Simulation summary

MeSH adsorbed on bare Si(100), with buckled dimers (p(2×2)), intact molecule, surface coverage 0.85 nm^-2 by r2SCAN+rVV10 (remark: at best metastable, as a reacted form is lower in r2SCAN+rVV10) → length of the shortest adsorbate-to-surface S-Si bond 2.31 Å, largest change in S–H bond distance upon adsorption 0.029 Å, largest change in C–H bond distance upon adsorption 0.002 Å, largest change in S–C bond distance upon adsorption -0.001 Å